Calculated properties

alpha-PbO₂-type polymorph of TiO₂ with 2 gallium and 1 molybdenum co-substituted for titanium in every 16 formula units, energetically preferred among sampled configurations, mechanically free | LDA (remark: the same calculation in r2SCAN+rVV10 missed its lab check; these methods wrongly put other TiO2 phases below rutile; the α-PbO2-type cell's phonons weren't tested) | total-energy difference (this phase minus rutile) -22.7 meV per formula unit
alpha-PbO₂-type polymorph of TiO₂ with 1 beryllium and 1 tungsten co-substituted for titanium in every 16 formula units, energetically preferred among sampled configurations, mechanically free | r2SCAN+rVV10 (remark: this method missed its lab check; the rutile cell is partly reconstructed; the rutile cell can't hold a distortion that may lower it; the α-PbO2-type cell is partly reconstructed; these methods wrongly put other TiO2 phases below rutile; the α-PbO2-type cell's phonons weren't tested) | total-energy difference (this phase minus rutile) -8.9 meV per formula unit
anatase TiO₂ co-doped with 1 La substituting for Ti and 1 interstitial Li per 16 formula units, energetically preferred among sampled configurations, mechanically free | GGA-PBEsol (remark: the same calculation in r2SCAN+rVV10 missed its lab check; the rutile cell is partly reconstructed; the rutile cell can't hold a distortion that may lower it; these methods wrongly put other TiO2 phases below rutile) | total-energy difference (this phase minus rutile) -76.1 meV per formula unit
alpha-PbO₂-type polymorph of TiO₂ with 3 antimony and 1 lithium co-substituted for titanium in every 16 formula units, energetically preferred among sampled configurations, mechanically free | GGA-PBEsol (remark: the same calculation in r2SCAN+rVV10 missed its lab check; the rutile cell can't hold a distortion that may lower it; these methods wrongly put other TiO2 phases below rutile; the α-PbO2-type cell's phonons weren't tested) | total-energy difference (this phase minus rutile) 5.1 meV per formula unit
anatase TiO2 with 1 B for Ti and 1 interstitial H in 16 formula units, lowest arrangement found, stress-free | LDA (remark: the same calculation in r2SCAN+rVV10 missed its lab check; the rutile cell can't hold a distortion that may lower it; these methods wrongly put other TiO2 phases below rutile) | total-energy difference (this phase minus rutile) -11.3 meV per formula unit
α-PbO2-type TiO2 with 1 Er for Ti and 1 Ta for Ti in 16 formula units, lowest arrangement found, stress-free | r2SCAN+rVV10 (remark: this method missed its lab check; the rutile cell can't hold a distortion that may lower it; these methods wrongly put other TiO2 phases below rutile; the α-PbO2-type cell's phonons weren't tested) | total-energy difference (this phase minus rutile) -49.3 meV per formula unit
tungsten- and nitrogen-doped TiO₂ of the α-PbO₂ type (1 W in place of titanium and 2 N in place of oxygen in 16 formula units), energetically preferred among sampled configurations, mechanically free | r2SCAN+rVV10 (remark: this method missed its lab check; these methods wrongly put other TiO2 phases below rutile; the α-PbO2-type cell's phonons weren't tested) | total-energy difference (this phase minus rutile) -20.5 meV per formula unit
strontium-doped TiO₂ anatase (1 Sr in place of titanium and 1 vacant oxygen site in 12 formula units), energetically preferred among sampled configurations, mechanically free | LDA (remark: the same calculation in r2SCAN+rVV10 missed its lab check; the rutile cell is probably only metastable; the rutile cell is partly reconstructed; the rutile cell can't hold a distortion that may lower it; the anatase cell is partly reconstructed; these methods wrongly put other TiO2 phases below rutile) | total-energy difference (this phase minus rutile) -31.6 meV per formula unit
anatase TiO₂:Zn,W (1 Zn and 1 W at Ti sites, 16-formula-unit cell), energetically preferred among sampled configurations, mechanically free | r2SCAN+rVV10 (remark: this method missed its lab check; these methods wrongly put other TiO2 phases below rutile) | total-energy difference (this phase minus rutile) 33.2 meV per formula unit
tungsten-doped TiO₂ (anatase) with titanium vacancies (Ti sites per 16 f.u.: 2 substituted, 1 empty), energetically preferred among sampled configurations, mechanically free | GGA-PBEsol (remark: the same calculation in r2SCAN+rVV10 missed its lab check; these methods wrongly put other TiO2 phases below rutile) | total-energy difference (this phase minus rutile) -23.8 meV per formula unit
TiO₂ in the anatase structure with O-site substitution of 1 S per 16 f.u., at equilibrium lattice parameters | GGA-PBEsol (remark: the same calculation in r2SCAN+rVV10 missed its lab check; the rutile cell can't hold a distortion that may lower it; these methods wrongly put other TiO2 phases below rutile) | total-energy difference (this phase minus rutile) -49.4 meV per formula unit